First-principles data

HSE06-D3(BJ)//r2SCAN+rVV10 predicts that the reaction O-GaMe2* + AcOH → O-GaMe(OAc)* + CH4 (co-reactant's ligand exchange; following O-H* + GaMe3 → O-GaMe2* + CH4; the grafted Ga is bonded to one O and one OH of the surface) on α-cristobalite SiO2(101) with 4.9 single silanols per nm² (1.63 nm² cell) has a vacuum-referenced LUMO level of the slab after the step and desorption of any gaseous product of -1.04 eV.